DFT results

When Ga₄AlPSb₄ [No. 160] is calculated with r²SCAN+SOC, the density of states within about 0.2 eV of the Fermi level is 0.020 states/eV per atom.
When the (001) surface of FeZn2 [I41/amd] (16.3 Å film) is calculated with r2SCAN, the density of states within about 0.2 eV of the Fermi level is 0.428 states/eV per atom, the spin polarisation near the Fermi level is -32.69 % and the largest spin moment on one atom is 2.936 μB.
We ran r2SCAN on the Nb₂Co₃Al(101̄0) surface [No. 194] (thickness t = 8.4 Å) and found that its density of states within about 0.2 eV of the Fermi level is 1.109 states/eV per atom.
We ran r²SCAN+rVV10 on a 2D sheet of NiSe [No. 164] (2 ML) and found that its density of states within about 0.2 eV of the Fermi level is 0.820 states/eV per atom.